Calculated properties

SnPtZr [F-43m, #216], temperature: 300 by r2SCAN meta-GGA → largest principal value of the r2SCAN BTE lattice thermal conductivity tensor at 300 K 16.74 W m-1 K-1, average lattice thermal conductivity κ_L at 300 K without isotope scattering (Boltzmann transport equation, r2SCAN) 17.66 W m-1 K-1, fractional four-phonon contribution to the inverse lifetime of heat-carrying phonons at 300 K from Boltzmann transport theory at the r2SCAN level 5.2 %, phonon mean free path at which the normalized cumulative κ_L reaches 0.5 (BTE with r2SCAN, T = 300 K) 62.6 nm, κ_ph,a (300 K, r2SCAN BTE) 16.74 W m-1 K-1, κ_L along b at 300 K (r2SCAN, phonon BTE) 16.74 W m-1 K-1